Computed values

With rev-vdW-DF2, we obtain for the H penetration TS at NiSi(111) (Ni/Si-terminated) (axes b < a < c, 1.3 H atoms/nm², between its most stable site on the surface and that up to 2.15 Å deep) a H vib. freq. (fixed host, lower of 2 modes ⊥ to path) of 873 cm^-1 and a higher frequency of the two H modes orthogonal to the reaction coordinate in a rigid host of 1631 cm^-1.

Calculations on CHCHCCO on Cu(111) with optB88-vdW//rev-vdW-DF2 (remark: the same calculation in rev-vdW-DF2 missed its lab check) yield a ΔE_form with CH₄, H₂O and H₂ gases as the energy reference of 6.51 eV.

With LAK on r²SCAN geometries, we obtain for a Zn atom (bonded to 4 O at 1.94 to 2.03 Å) in amorphous InGaZnO4 of low density (4.75 g/cm³) (defect-free, quenched sample 4) (remark: such values missed their lab check; a learned potential made the glass) a ⁶⁷Zn quadrupolar coupling constant C_Q of 43.7 MHz.

Calculations on a Ga atom (bonded to 4 O; 3.71 Å from the defect) at interstitial H (charge -1; as H on metal; nearest metals In at 1.7 Å, Ga at 2.5 Å, Ga at 2.6 Å, Ga at 3.3 Å and Ga at 3.3 Å) in amorphous 2:2:1 indium-gallium-zinc oxide with HSE06 on r²SCAN geometries (remark: such values missed their lab check; a learned potential made the glass; the structure isn't a minimum in HSE06; usually not the lowest form at this charge) yield a ⁷¹Ga NMR quadrupolar coupling parameter C_Q of -22.0 MHz.

Calculations on a Ga vacancy with added 3 H near the interface of amorphous Al2O3 on amorphous InGa3Zn2O8 (2.2 Å into the amorphous InGa3Zn2O8 from interface 1) with hybrid DFT (HSE06) (remark: one site in one model; includes a wider rearrangement of the stack; not checked against measurements) yield an energy gained by binding 3 separate interstitial H atoms from 5.5 Å into a-InGa₃Zn₂O₈ (positive if bound), EF at the top of the a-InGa₃Zn₂O₈ valence band of -2.10 eV and an EB (bound if positive) relative to 3 separate interstitial H atoms at 5.5 Å in a-InGa₃Zn₂O₈, for EF = E_midgap(a-InGa₃Zn₂O₈) of 0.61 eV.

With r²SCAN-D4//ωB97X-D3(BJ), we obtain for the gas-phase dissociative ionization e⁻ + CBr2I2 → CBrI2 + Br⁺ + 2 e⁻ a 0 K thermochemical threshold energy of 13.84 eV.

With optB88-vdW//r²SCAN+rVV10, we obtain for the reaction [C2H5S]* + Ru(EtCp)2 → EtCp* + [C2H5S]Ru(EtCp) (Ru(EtCp)2 = bis(ethylcyclopentadienyl)ruthenium) at a full inhibitor layer of diethyl sulfide (bound by Et2S → C2H5S* + C2H5*; 2.5 per nm²) on bare Ru(0001) (1.57 nm² cell) (remark: not checked against measurements; from a constrained structure, not a true saddle) a transition-state energy referenced to the reactants at infinite separation of 1.40 eV and an activation energy Ea referenced to the adsorbed state of 2.42 eV.

Calculations on a Cl atom (in Cl4W; bonded to W, and to 3 Mo of the surface) of the adsorbed product of the step WCl5 → WCl4* + Cl* on Mo(110) (clean surface) (coverage 0.89 per nm²) with r²SCAN+rVV10 (remark: the product may have lower forms) yield a Cl–W bond length of 2.57 Å, a distance from Cl to the nearest surface Mo atom of 2.53 Å, a distance from Cl to the farthest surface Mo atom bonded to it of 2.87 Å and a height z (z = 0 at the top heavy atom of the adsorbate-free surface) of 2.2 Å.

With RPBE on r²SCAN geometries, we obtain for Fe on Ni's site in NiAl (Pm-3m) a Fe site moment, m(Fe) of 1.06 μB.

Calculations on an F atom (bonded to Si of the surface; one of 2 alike) of reacted HfF4 (split into F2Hf (on O) and 2 × F (on Si)) on dried a-SiO₂ with strained, exposed Si atoms and 1.4 free OH groups per nm² (coverage 0.69 per nm²) with r²SCAN on r²SCAN+rVV10 geometries (remark: one small patch, and a learned potential made the glass; the surface is metastable, as it has a lower form; other products may be lower) yield a ground-state partial charge on F from Bader analysis of -0.83 e, a q_Bader(F) with the core hole (hole charge included) of 0.01 e and a core-hole-induced increase in the adsorbate's Bader electron count (overestimates CT) of 0.11.

Calculations on zinc at the tungsten position in 2H-WSe₂ with r²SCAN+rVV10 with HSE06 band edges (remark: a charge may not be stable) yield an upper limit of the stable charge-state range of 1 e.

With hybrid DFT (HSE06), we obtain for interstitial Zr in diamond cubic Si (Fd-3m) (charge +2, spin 1, about C3v symmetry, nucleus: Si with 4 Si at 2.35 to 2.36 Å, 5.97 Å from the atom with the most spin, mean of 3 alike) (remark: the isotropic part lacks core polarization) an isotropic HFCC of ²⁹Si of -5.65 MHz and an anisotropic part b of the silicon-29 hyperfine interaction (where A∥ = a + 2b) of -0.29 MHz.

With PBEsol on HSE06 geometries, we obtain for Al on Si's site in 4H-SiC (P63mc) (4H polytype, charge 0, spin 1/2, on the hexagonal site of Si, about C1 symmetry, nucleus: C with 4 Si at 1.89 to 1.90 Å, 6.07 Å from the atom with the most spin) (remark: the cell is far too small for this state; sensitive to the k-mesh) a local spin population from Voronoi analysis of 0.034 electrons.

With DFT (r2SCAN), we obtain for a Ga atom (bonded to 4 O; 3.03 Å from the defect) at interstitial H (charge +1; as a hydroxyl; nearest metals In at 2.6 Å, In at 2.7 Å, In at 2.7 Å, In at 3.0 Å and Ga at 3.0 Å) in In-Ga-O in the amorphous phase (In:Ga at. ratio 1:1) (remark: not checked against measurements; a learned potential made the glass; includes a lasting rearrangement of the glass; without the cell's charged background, about 0.2 eV higher per unit of positive charge; with the core hole its sign may differ) an initial-state ΔBE(Ga 1s) vs. the Ga mean in the defect-free film of -0.12 eV and a Ga 1s binding energy shift without final-state effects, relative to the same atom in the absence of the defect of -0.23 eV.

With PBEsol on HSE06 geometries, we obtain for iron at the gallium position in α-GaN (charge -1, spin 2, about Cs symmetry, nucleus: Ga with 4 N at 1.91 to 1.96 Å, 3.17 Å from the atom with the most spin, mean of 2 alike) (remark: not a gapped ground state in this method) a CQ(⁶⁹Ga) of -11.5 MHz and a local spin population from Voronoi analysis of 0.011 electrons.

With DFT (r2SCAN), we obtain for lead at the hafnium position in monoclinic HfO₂ (net spin 0 μB at charge 0 and 1 μB at charge -1) (remark: one charge is never the lowest (negative U)) a mass-weighted structural difference ΔQ = (Σ mi ΔR_i²)^½ between charge states 0 and -1 of 1.71 amu^½ Å and a ΔR_max between charge states 0 and -1 of 0.14 Å.

Calculations on SiClI2 adsorbed on Si-terminated hexagonal MoSi2(10-11) with rev-vdW-DF2 (remark: the surface itself rearranges; some starts fell apart, so it may be short-lived) yield a shortest Si-Si bond length at the adsorbate/surface interface of 2.36 Å, a d(I_ads–Si_surf), shortest of 2.89 Å, a d(I_ads–Mo_surf), shortest of 2.91 Å, a d(Cl–Si) in the adsorbate of 2.08 Å and a longest Si–I bond in the adsorbed species of 2.68 Å.

With ωB97M-V/C-PCM//B3LYP-D4 with no outer waters and a literature proton hydration energy, we obtain for the aqueous equilibrium [MoO2(O2)(H2O)2] ⇌ [MoO2(O2)(OH)]⁻ + H2O + H⁺ (ligand, in any protonation state: peroxide) (remark: the same calculation in ωB97M-V/SMD missed its lab check) a negative base-10 logarithm of the acid dissociation constant at 25 °C of -7.4.

Calculations on an isolated pair of neutral P and Ba atoms (lowest electronic state found, classical scattering by the repulsive part of the potential, Ba striking P at rest, by laboratory energy) with scalar-relativistic r²SCAN (remark: not checked against measurements) yield a nuclear stopping cross-section Sn(E) at E = 543 eV of 768 eV Å², a nuclear stopping cross-section Sn(E) at E = 1630 eV of 1340 eV Å², a nuclear stopping cross-section Sn(E) at E = 5434 eV of 2170 eV Å² and a nuclear stopping cross-section Sn(E) at E = 16301 eV of 3100 eV Å².

With LAK on r²SCAN geometries, we obtain for a Zn atom (bonded to 4 O; 3.62 Å from the defect) at interstitial H (charge -1; as H on metal; nearest metals Zn at 1.6 Å, Zn at 1.8 Å, Zn at 2.6 Å, Ga at 2.9 Å and Zn at 3.2 Å) in Ga-Zn-O in the amorphous phase (Ga:Zn at. ratio 1:5) (remark: such values missed their lab check; a learned potential made the glass; usually not the lowest form at this charge; the sign means little, as η is near 1) a ⁶⁷Zn quadrupolar coupling constant C_Q of -24.0 MHz.

Calculations on phosphorus at the gallium position in monoclinic Ga₂O₃ (tetrahedral Ga site, charge +2, no free-carrier scattering, 1e20 defects/cm³, averaged over directions) with HSE06 (partly with r²SCAN force constants) + T-matrix and Boltzmann transport (remark: the same calculation in r2SCAN missed its lab check on dopants that give free carriers; the defect's scattering is probably a little low; probably a little high, from the phonon mesh) yield a phonon thermal conductivity degradation (T = 300 K) of 16 % and a thermal resistivity increment ΔW (300 K) of 12 m K/kW.

With ωB97M-V//PBE0-D3(BJ), we obtain for the gas-phase reaction [InCl2(OH)]2 → 2 InCl2(OH) (remark: not checked against measurements) a dissociation enthalpy at 298 K of 222.8 kJ/mol, a ΔrG (298 K, 1 bar) of 162 kJ/mol, a ΔrG (500 K, 1 bar) of 118 kJ/mol and a ΔrG (700 K, 1 bar) of 74 kJ/mol.

With HISS, we obtain for an H interstitial near the interface of pseudomorphic Al₀.₂₅Ga₀.₇₅N with GaN(0001) (2.5 Å into the GaN from interface 2, the N face, (000-1), of GaN against Al0.25Ga0.75N, bonded to 1 N at charge +1, bonded to 3 Ga at charge -1) (remark: one site in one model; the same calculation in HSE06 missed its lab check) an effective correlation energy U for defect charge q = 0 of -1.89 eV.

Calculations on substitutional Ag at the Nb site 0.7 Å below the Si-terminated NbSi₂(101̄2) surface with rev-vdW-DF2 (remark: this method missed its lab check on pure metals; a host atom moved far off its site) yield a substitutional energy of Ag at the Nb site (μ_Ag and μ_Nb from the pure solids) of 1.83 eV and an E_seg (vs. equivalent site 4.1 Å deep, negative when this site is preferred) of -1.68 eV.

With r²SCAN-D4//ωB97X-D3(BJ), we obtain for the gas-phase ligand-exchange reaction MoF₆ + AlH₃ → MoHF₅ + AlH₂F (remark: not checked against measurements) an enthalpy of the singlet transition state for step 2 of 2 relative to the separated reactants at 298 K of -89.1 kJ/mol.

Calculations on C on O's site in cubic Y2O3 (Ia-3) with hybrid DFT (HSE06) yield a dNN(C–O) at q = +4 of 1.30 Å, a magnitude of the C displacement from its lattice site for defect charge +4 of 2.22 Å, a dNN(C–O) at q = +2 of 1.34 Å, a magnitude of the C displacement from its lattice site for defect charge +2 of 1.22 Å, a dNN(C–Y) at q = 0 of 2.33 Å and a magnitude of the C displacement from its lattice site for defect charge 0 of 0.16 Å.

Calculations on polar orthorhombic (Pca21) Hf₀.₅Zr₀.₅O₂ ((001) film at 0% biaxial strain, one quasi-random Hf16Zr16O64 cell, uniform polarization reversal with oxygen crossing the cation planes, through Pbcm) with DFT-PBEsol (remark: the same calculation in r2SCAN+rVV10 missed its lab check; real films switch at far lower fields) yield an intrinsic coercive field from the maximum slope of the switching path, forward of 16.4 MV/cm and a homogeneous-switching coercive field from the path's steepest slope, backward of 16.4 MV/cm.

With ωB97X-D3(BJ), we obtain for gaseous Mo(SiH2F)F4 a dipole moment μ of 1.40 D.

With r²SCAN+rVV10, we obtain for isolated Zr atom on defective free-standing ML 1H-WS₂ (one V_S, upper S sublayer) (remark: not checked against measurements) an energy barrier for penetration through the sheet from above, measured from the landing site of 7.06 eV and a through-sheet diffusion barrier from below, starting at the landing site of 3.64 eV.

With r²SCAN+rVV10 with PBEsol's Born charges and ε∞, we obtain for BaTiO₃ (perovskite, 8 f.u.) with 1 Y-for-Ti and 1 Ta-for-Ti substitutions (lowest arrangement found, stress-free, space group Cm, pseudocubic axes a ≤ b ≤ c, single domain at 0 K and fixed strain) (remark: this method missed its lab check; the cell is polar, so this may be a frozen ferroelectric's response) a static relative permittivity εr (lowest principal value) of 22.6, an intermediate principal static dielectric constant of 57.3 and a largest principal static dielectric constant of 71.8.

Calculations on an isolated slab with 8 metal-atom layers built from bulk P21/c ZrO₂ in the (1̄01) orientation (with 1 × (O replaced by NH) on each face per 35 Å² cell) with r²SCAN+rVV10 (remark: not checked against measurements) yield a mean cation Bader charge QB in cation layer 1 from the surface, averaged over the upper and lower faces of 2.56 e, a mean cation Bader charge QB in cation layer 2 from the surface, averaged over the upper and lower faces of 2.67 e, a mean cation Bader charge QB in cation layer 3 from the surface, averaged over the upper and lower faces of 2.67 e and a mean cation Bader charge QB in cation layer 4 from the surface, averaged over the upper and lower faces of 2.68 e.

With r²SCAN+rVV10, we obtain for a free-standing (010) film of 12 cation layers cut from θ (C2/m) Al2O3 (indexed on a 11.8 × 2.9 × 5.6 Å cell, bare) (remark: not checked against measurements) an effective coordination number in cation layer 1, counted from the surface with the higher vacuum level of 3.6, an effective coordination number in cation layer 2, counted from the surface with the higher vacuum level of 4.2, an effective coordination number in cation layer 3, counted from the surface with the higher vacuum level of 4.8, an effective coordination number in cation layer 4, counted from the surface with the higher vacuum level of 4.9, an effective coordination number in cation layer 5, counted from the surface with the higher vacuum level of 4.9 and an effective coordination number in cation layer 6, counted from the surface with the higher vacuum level of 4.9.